DFT results

formula; symmetry; case; functional; remark; maximum site-projected spin moment [μ_B]
MnCdSeTe; R3m; under uniaxial strain of -1% in the [0001] direction; SCAN; not the ground state; 4.438
Mn6O7F5; Cm; -; PBE+U; -; 3.910
Al2MnTe4; Fmm2; -0.8% (001) biaxial strain; AM05+U; -; 4.493
MnCdTe2; P3m1; under an applied pressure of 1.5 GPa; PBEsol; -; 4.236